[r²SCAN on a learned potential's paths] C49 ZrSi₂, silicon vacancy diffusion, path: the easiest: Em = 0.33 eV
[DFT-HSE06] monoclinic ZrO₂, calcium–tantalum defect pair (Ca_Zr–Ta_Zr) (remark: the host may rearrange around Ca_Zr(0)): binding energy of the complex (energy cost of separating the pair) for neutral defects = 3.26 eV
[DFT-HSE06] α-MoO3 (space group Pnma), interstitial H (remark: further charges may be stable): PL FWHM (300 K, hole capture, initial charge 0) = 0.55 eV
[DFT-HSE06] grossite CaAl₄O₇, oxygen-site vacancy, on the 4e position, fractional coordinates 0, 0.47, 0.25 (remark: further charges may be stable): (+2/0) transition level above the valence band = 3.33 eV, (+2/0) transition level below the conduction band = 2.50 eV
[DFT-HSE06] fergusonite YNbO₄ (space group C2/c), substitutional chlorine on the oxygen site, 8f site, fractional coordinates 0.16, 0.29, 0.66 (remark: further charges may be stable): (+1/0) donor level above the valence band = 3.88 eV, (+1/0) donor level below the conduction band = 1.36 eV, (0/-1) acceptor level above the valence band = 3.99 eV, (0/-1) acceptor level below the conduction band = 1.25 eV
[DFT-r2SCAN] titanium aluminum oxide Ti₂AlO (space group P6₃/mmc), dilute solid solution of sulfur (remark: it replaces O): solution enthalpy at the solid solubility limit = 1.70 eV, solute-induced volume change = 13.2 Å³ per solute atom
[DFT-HSE06] barium palladium tungsten oxide BaPdWO₆ (space group P312), (112̄2) facet, a half-occupied layer of O termination above O, a half-occupied layer of O and BaPdW, from the bulk band edges: IP = 7.62 eV
[DFT-r2SCAN] copper indium gallium selenide Cu₂InGaSe₄ (space group I4̄), (1 1 0) facet, CuInSe₂ termination above Se and, on the other side, Se termination above CuGa: averaged surface energy E_surf = 0.42 J/m^2, mean tensile surface stress averaged over in-plane directions = 0.4 N/m
[r²SCAN with HSE06 band edges] Mg₄Sb₂O₉ (space group P3̄c1), magnesium-site vacancy, Wyckoff position 4d (1/3, 2/3, 0.31): (-1/-2) double acceptor level above the valence band = 2.30 eV, (-1/-2) double acceptor level below the conduction band = 2.52 eV
[r²SCAN+rVV10] iron tantalum selenide FeTa₂Se₅ (space group Cmcm): E_exf per unit area = 20.3 meV Å⁻², energy of exfoliation = 69 meV/atom, single-layer work function Φ = 5.21 eV, monolayer thickness excluding van der Waals radii = 4.53 angstrom, center-to-center distance between adjacent layers in the bulk = 6.56 angstrom
[DFT-HSE06] bismuth ruthenium oxide BiRuO₅ (space group P1): calculated band gap of the monolayer = 1.19 eV
[DFT-r2SCAN] Nd₂NCl₃(1 1 0) slab (space group Pbcn), a half-occupied layer of Cl termination above Cl: γ_surf = 0.37 J/m^2
[DFT-r2SCAN] hP12-WB2 (space group P63/mmc), dilute Sc solute on W's site (remark: with a chemical potential of -0.51 eV for the replaced atom): dissolution energy from the elemental solute = -1.83 eV
[DFT-r2SCAN] YScSb (space group P4/nmm), (101) surface, ending in Y over Y and, on the other side, ending in Sc over Sb: averaged surface energy E_surf = 1.29 J/m^2, mean tensile surface stress averaged over in-plane directions = 0.7 N/m
[DFT-r2SCAN] α-GaAsO₄: formation energy per atom = -1.65 eV per atom; vs experimental value: formation enthalpy -240.6 kcal/mol (298 K)
[DFT-r2SCAN] W₀.₇₅Mo₀.₂₅O₃ (space group P2₁/c), statistically disordered mixed crystal: energy of mixing = 2.6 meV/atom, symmetric Margules parameter W = 0.054 eV per shared site, crystallographic density Dx = 6.51 g/cm^3, excess volume over the linear Vegard interpolation between end members = -0.2 %